Computed values

Nb4N3 (I4/mmm), Ru on Nb's site, the lowest of the inequivalent sites | RPBE on r2SCAN geometries (remark: not checked against measurements) | solution energy of Ru relative to bulk Ru and bulk Nb: 2.24 eV
interstitial Ru in amorphous TiO2, q = 0, average of the lowest-energy sites of the cells | r2SCAN+rVV10 on r2SCAN geometries (remark: not checked against measurements; a learned potential made the glass) | incorporation energy with respect to bulk Ru: 2.00 eV | solution energy relative to an isolated Ru atom: -4.67 eV
interstitial K in amorphous CaMgSi2O6, net charge +1, Fermi energy at midgap, cell average over ground-state sites | HSE06 on r2SCAN geometries (remark: not checked against measurements; a learned potential made the glass) | solution energy relative to an isolated K atom: -2.55 eV
sp²-bonded a-BN, one HF molecule, energetically preferred site in one glass model, centered 2.47 Å from the nearest atom of the unperturbed network, closest approach H–N at 1.52 Å | PBE0-D3(BJ) on r2SCAN+rVV10 geometries (remark: not checked against measurements; the glass is a bond-switching model; for the intact gas, which may also react with the glass) | incorporation energy relative to the isolated gas species (negative if bound): -0.45 eV
Ti2N (P42/mnm), O trapped at a vacancy of N, O next to 6 Ti, including the vacancy's formation, O taken from H2O with release of H2, removed N referred to the pure element | r2SCAN+rVV10 on rescaled r2SCAN geometries (remark: not checked against measurements) | E_sol (no ZPE): 1.01 eV | E_sol incl. r2SCAN ZPE: 0.79 eV
densified amorphous SiO2, one triplet O2 molecule, at one cell's lowest site, centred 2.47 Å from the nearest atom of the undisturbed glass, closest contact O to O 2.65 Å | r2SCAN+rVV10 (remark: not checked against measurements; the glass is a bond-switching model; the search can miss sites where the gas takes an electron or reacts) | incorporation energy relative to the isolated gas species (negative if bound): 0.06 eV | ΔZPE of dissolution: 0.04 eV
cubic Rh (rhodium) (Fm-3m), C bound to a monovacancy, C coordinated by 5 Rh, vacancy formation energy included, C from CH4 releasing H2 | RPBE on rescaled r2SCAN geometries (remark: not checked against measurements) | E_sol (no ZPE): 3.51 eV | E_sol incl. r2SCAN ZPE: 2.97 eV
interstitial Ru in amorphous Ga2O3, net charge -1, Fermi energy at midgap, cell average over ground-state sites | r²SCAN (remark: not checked against measurements; a learned potential made the glass; charge or spin leaves the guest in some cells) | incorporation energy with respect to bulk Ru: 4.09 eV | solution energy relative to an isolated Ru atom: -2.18 eV
orthorhombic Mo2C (dimolybdenum carbide) (Pbcn), copper incorporated on the molybdenum sublattice | RPBE on r2SCAN geometries (remark: not checked against measurements) | solution energy of Cu relative to bulk Cu and bulk Mo: 1.68 eV
interstitial Ru in amorphous Nb2O5, net charge +2, Fermi energy at midgap, cell average over ground-state sites | DD-PBE0 on r2SCAN geometries (remark: not checked against measurements; a learned potential made the glass; the glass settled further in some cells) | solution energy relative to an isolated Ru atom: -6.15 eV
tetragonal MoSi2 (molybdenum disilicide) (I4/mmm), titanium incorporated on the silicon sublattice | optB86b-vdW on r2SCAN geometries (remark: not checked against measurements; may not be converged with the cell's size) | solution energy of Ti relative to bulk Ti and bulk Si: 0.81 eV
an extra Pb atom in amorphous Al2O3, charge +4, Fermi level at mid-gap, mean over cells' lowest sites | PBEsol on r2SCAN geometries (remark: not checked against measurements; a learned potential made the glass) | incorporation energy with respect to bulk Pb: 6.49 eV | solution energy relative to an isolated Pb atom: 3.14 eV